Simulation summary

[DFT-r2SCAN] Rb2Mg3GeP4 (space group C222), C substituting for P, 1 in 16: net μ_spin per cell = 1 μB, largest atomic spin magnetic moment = 0.472 μB